First-principles data

HSE06 run on hexagonal Cr3Sr5O12F in #173 finished: theoretical band gap = 2.30 eV